crystal, space group, theory, remark, result
LaScRu2O6, No. 146, MACE-MPA-0 (machine-learned potential), without LO-TO splitting, highest zone-center phonon 501 cm-1
RuNi, No. 65, optB88-vdW, -, magnetic moment 0.00 μB/atom
γ′-trinickel aluminide, -, DFT-LDA, -, volume 10.5 Å³/atom
Sc2GaAlO6, No. 8, DFT (PBEsol), -, electron effective mass 0.48 m_e